DFT (PBEsol) gives LaNaSeSO8 (space group P3m1) an effective mass of electrons of 0.81 m₀.
SevenNet-l3i5 (machine-learned potential) gives GeRhF₆ (space group #148) a Voigt–Reuss–Hill shear modulus of 31.05 GPa, an isotropic Young's modulus in the Voigt–Reuss–Hill (VRH) scheme of 77.67 GPa, a c11 of 85.08 GPa, a c12 of 15.54 GPa, a c13 of 45.84 GPa and a c33 of 100.9 GPa.
DFT-LDA predicts that SrO (space group #194) (biaxial ε∥ = +1%, (112̄0) plane) has a directional harmonic mean hole mass ⟨1/mh*⟩⁻¹ of 0.755 m₀, a total energy per atom referenced to zero strain of 1.949 meV atom⁻¹ and an average in-plane normal stress (+ tensile, − compressive) of 2.052 GPa.
r2SCAN meta-GGA gives TiFe₂B₄ (space group #71) (remark: doubtful: it includes the strain energy of another functional's geometry) a formation energy of -0.56 eV/atom.
DFT (PBEsol) predicts that ordered Cd₀.₂Zn₀.₈O (space group #71) (uniaxial strain ∥ [010]: +1.5%) has a total energy per atom referenced to zero strain of 0.905 meV atom⁻¹ and a uniaxial stress (+ tensile, − compressive) of 1.913 GPa.
DFT (PBEsol) predicts that La₄SnTe₄ (space group #12) has a formation energy of -1.36 eV/atom.
G0W0+BSE gives Sc₂Si₄O₁₁ (space group #2) (uniaxial strain ∥ [100]: -0.8%) a lowest direct exciton binding energy of 1.711 eV, an energy of the first bright exciton of 6.316 eV and a refractive index n at 589 nm with electron-hole interaction of 1.621.
DFT (PBEsol) predicts that CsClF₂ (space group #166) has a formation energy of -1.76 eV/atom.
r2SCAN meta-GGA gives Zr₄MoCo (space group #97) a reflectance at 589 nm of 61.82 %, an index of refraction n for 589 nm light of 3.203, an imaginary refractive index (589 nm) of 3.987, an index of refraction n for 193 nm light of 1.072 and an imaginary refractive index (193 nm) of 2.426.
EAM (force field) predicts that Pd8Ag3 (space group C2/m) has a min. optical phonon freq. at Γ (imag. as negative) of 58.57 cm^-1.
DFT (PBEsol) predicts that AgPtAu₆ (space group #139) (biaxial ε∥ = +1.5%, (110) plane) has an average volume per atom of 17.0 Å³/atom.
r2SCAN meta-GGA predicts that MnFe₂CoNi₂ (space group #47) (with the lattice vectors of MnFe₂PtNi₂) has a theoretical Eg of 0.00 eV.